Simulation summary

[AM05] SrAuAg (space group Pnma), barium replacing strontium, 1-in-8 replacement: N(E) within ~0.4 eV of EF = 0.348 states/eV per atom
[r²SCAN] Eu2NiCuAl4 (space group Pm): N(E) within ~0.4 eV of EF = 1.753 states/eV per atom, spin polarisation near the Fermi level = 75.10 %, max. atomic spin moment ms = 6.858 Bohr magnetons
[PBEsol] TiMn2Al (space group Fm-3m), neutral titanium-on-aluminum antisite defect, calculated in a cell of 32 atoms: N(E) within ~0.4 eV of EF = 0.797 states/eV per atom, spin polarisation near the Fermi level = -64.07 %, max. atomic spin moment ms = 1.684 Bohr magnetons
[vdW-DF-C09] ZrNi2Si2 (space group I4/mmm): N(E) within ~0.4 eV of EF = 0.615 states/eV per atom